1. Zr5Ga3 intermetallic [I4/mcm], (101) face, thickness t = 9.5 Å: PBEsol density of states within about 0.2 eV of the Fermi level 1.182 states/eV per atom
2. MnPd3 intermetallic [P6_3/mmc], neutral Pd vacancy (VPd), 24-atom simulation cell: r2SCAN density of states within about 0.4 eV of the Fermi level 0.703 states/eV per atom, spin polarisation near the Fermi level -18.50 %, net spin moment of the cell 29.64 μB, largest spin moment on one atom 4.314 μB